First-principles data

Compound, Symmetry, Case, Theory, Remark, Result
RbCrCl3, C2/c, -, PBEsol+DMFT, not the ground state, long-time d-shell moment in the paramagnet (maximum over sites) 3.943 Bohr magnetons; max. instantaneous d moment 3.995 Bohr magnetons
Zr3VTe8, R-3m, "As substituting for Te (next to 1 V and 2 Zr), 1 in 16", PBEsol+DMFT, -, long-time d-shell moment in the paramagnet (maximum over sites) 2.081 Bohr magnetons; max. instantaneous d moment 2.578 Bohr magnetons
ordered Ta0.5Nb0.5W, P4/mmm, -, PBEsol+DMFT, -, long-time d-shell moment in the paramagnet (maximum over sites) 0.049 Bohr magnetons; max. instantaneous d moment 1.702 Bohr magnetons; quasiparticle mass renormalization 1.016
YPdGa2, Cmcm, "(010) surface, 15.0 Å film", PBEsol+DMFT, -, long-time d-shell moment in the paramagnet (maximum over sites) 0.011 Bohr magnetons; max. instantaneous d moment 0.789 Bohr magnetons; quasiparticle mass renormalization 1.003